DFT results

r2SCAN gives platinum dialuminide (Fm-3m) (fluorite-type structure, under a constant hydrostatic pressure of 4 GPa, in tension along [100], other stresses relaxed, stress and strain counted from the hydrostatic state) (remark: past the first instability in r2SCAN) a ΔH at tensile strain ε = 40% of 622.1 meV atom⁻¹, a ΔH at tensile strain ε = 42.5% of 699.7 meV atom⁻¹, a ΔH at tensile strain ε = 45% of 779.8 meV atom⁻¹, a ΔH at tensile strain ε = 47.5% of 861.6 meV atom⁻¹, a ΔH at tensile strain ε = 50% of 944.9 meV atom⁻¹ and a ΔH at tensile strain ε = 52.5% of 1029.0 meV atom⁻¹.